At the PBEsol level, InGa2BAs4 [R3m] (-2.4% biaxial strain in the (0001) plane, other dimensions held) shows a lowest zone-center optical phonon frequency (negative if imaginary) of 35.37 cm^-1.

According to HSE06, SrLaCo2N2 [P-4m2] (remark: doubtful: a missing or small moment may come from starting with too little spin, or none) has an average volume per atom of 16.1 A^3/atom.

According to PET-OMat-S (machine-learned potential), Sn2Ge5Si [P3m1] (-3% uniaxial strain along [0001]) (remark: without LO-TO splitting) has a top zone-centre optical mode of 377 cm^-1.

At the rVV10 level, InAlO2 [Cm] shows an average electron effective mass of 0.42 m_0.

At the r2SCAN level, InVO2 [R-3m] (+1.5% shear strain between [0001] and [1-100]) shows a total magnetic moment per atom of 0.46 μB per atom.

According to PET-OMAD-S (machine-learned potential), Ga2Al2N3Sb [C2] (remark: without LO-TO splitting) has a top zone-centre optical mode of 615 cm^-1.

According to r2SCAN, CaCd2ZnTe4 [I-4] has a lowest zone-center optical phonon frequency (negative if imaginary) of 37.89 cm^-1, an isotropic average of the lattice thermal conductivity tensor at 300 K of 1.858 W m-1 K-1, a lattice thermal conductivity κ⊥ (normal to c) at 300 K of 2.007 W m-1 K-1, a c-axis phonon thermal conductivity κph at T = 300 K of 1.558 W m-1 K-1 and a Tr(κL)/3 at 300 K with zero isotopic mass variance of 1.875 W m-1 K-1.

At the PBEsol+DMFT level, Ti3Zn2Cd [Cmmm] (with the lattice vectors of Ti3Zn2Ga) shows a largest screened d-shell local moment in the paramagnetic phase of 0.485 μB, a largest instantaneous d-electron local moment of 1.787 μB and a quasiparticle mass enhancement of 1.521.

At the LDA level, SrO2 (strontium peroxide) [Cmcm] (-3% [100] uniaxial strain) shows a lowest zone-center optical phonon frequency (negative if imaginary) of 103.4 cm^-1, a mean clamped-ion dielectric constant of 2.924 and an orientationally averaged refractive index in the long-wavelength limit of 1.710.

At the PBEsol level, Rb3WO3F3 [R3] (+4.5% shear strain between [1-100] and [11-20]) shows an energy difference ΔE with respect to the unstrained lattice of 1.510 meV atom⁻¹ and a σ_shear of 0.566 GPa.

At the PBEsol level, Cs2Rb2Br3I [Cmmm] (remark: doubtful) shows a hole conductivity effective mass (directional harmonic mean) of 1.781 m_0.

At the LAK level, Ga4Al2P3As3 [P-4m2] (remark: doubtful: it includes the strain energy of another functional's geometry) shows a formation energy of -0.56 eV atom⁻¹.